First-principles data

Formula	Symmetry	Case	Theory	Remark	Specific surface energy [J m⁻²]
ScBeSi	I41md	(103) surface	r2SCAN	-	1.76
CsPt2Sb2	I4/mmm, no. 139	(001) facet, same orientation, cut at a different position	r²SCAN+rVV10	perhaps lowered by a distortion	0.51
Br4In3Rb	P-1, no. 2	(001) facet	r²SCAN+rVV10	-	0.17
ScSi4Te2Zr2	I4/mmm, no. 139	(001) facet	r2SCAN	-	0.07
AlO4Ta	I41md, no. 109	(110) facet	r²SCAN+rVV10	-	1.57
CsCl-type TlY	Pm-3m, no. 221	(111) facet	PBE	-	0.86
LiBa3N	P63/mmc	(10-11) surface	PBE	-	0.30
CaGe2Pd2	I4/mmm, no. 139	(001) facet	r²SCAN+rVV10	-	1.26
HfZr2	C2/m, no. 12	(10-1) facet	r2SCAN	-	1.92
BaRu2Si2	I4/mmm	(001) surface, another cut	PBE	-	0.91
cubic Laves phase Ir2Th	-	(100) facet, same orientation, cut at a different position	PBE	-	1.89
HLiO	P-3m1, no. 164	(01-12) facet	r²SCAN+rVV10	-	0.30
Be2CaN2	I4/mcm, no. 140	(001) facet, same orientation, cut at a different position	r²SCAN+rVV10	may be polar	2.28
Po4ScTe2Zr2	P2/m, no. 10	(001) facet	r²SCAN+rVV10	-	0.18
LaNi2Be2	I4/mmm	(112) surface, no spin	r2SCAN	-	1.19
Ge2W	I4/mmm, no. 139	(101) facet	r²SCAN+rVV10	-	1.81
CsCu4O3Rb	C2/m, no. 12	(001) facet, same orientation, cut at a different position	r²SCAN+rVV10	may be polar	0.36
YMo2	Fd-3m	(100) surface	PBE	-	2.04
AsLiO3	C2/c, no. 15	(11-1) facet	r²SCAN+rVV10	-	0.86
BaTc4Si2	Cmmm	(010) surface, another cut	PBE	-	0.90
S2Sn	Fd-3m, no. 227	(111) facet, same orientation, cut at a different position	r²SCAN+rVV10	-	0.54
SrBeSi	P63/mmc	(10-13) surface	PBE	-	1.02
LuPd2Sn	Fm-3m, no. 225	(331) facet	r2SCAN	-	1.31
Cu5Sr	P6/mmm, no. 191	(10-10) facet	PBE	-	0.94